Simulation summary

BPO4 [C222_1] by r2SCAN => D_calc 2.87 g/cm³, formation energy with respect to competing phases 17 meV atom⁻¹, cohesive energy E_c 5.92 eV atom⁻¹; vs experiment: BPO4 (high-cristobalite type, I-4): density = 2.802 g/cm³ (X-ray density)
CrGe2O6 [Cmmm] by r²SCAN+U => D_calc 5.76 g/cm³, formation energy with respect to competing phases 16 meV atom⁻¹, Fermi-level density of states 0.13 per eV per atom
hexagonal MnCoGe by PBE => D_calc 8.31 g/cm³, formation energy with respect to competing phases 32 meV atom⁻¹, cohesive energy E_c 4.38 eV atom⁻¹, Fermi-level density of states 0.77 per eV per atom
NaCaSb [Pnma] by PBE => D_calc 3.47 g/cm³, formation energy with respect to competing phases -37 meV atom⁻¹, cohesive energy E_c 2.68 eV atom⁻¹
PbBiOSF [Pnma] by r²SCAN+rVV10 => D_calc 8.30 g/cm³, formation energy with respect to competing phases 53 meV atom⁻¹, cohesive energy E_c 3.92 eV atom⁻¹
CuCr2O7 [C2/c] by PBE => D_calc 2.25 g/cm³, formation energy with respect to competing phases -1 meV atom⁻¹, cohesive energy E_c 4.83 eV atom⁻¹
B2 IrAl [Pm-3m] by r2SCAN => D_calc 13.58 g/cm³, cohesive energy E_c 6.40 eV atom⁻¹, Fermi-level density of states 0.18 per eV per atom; vs experiment: density = 13.709 g/cm³ (X-ray)
LaCuSb [P6_3/mmc] by r2SCAN => D_calc 7.23 g/cm³, cohesive energy E_c 4.36 eV atom⁻¹, Fermi-level density of states 0.84 per eV per atom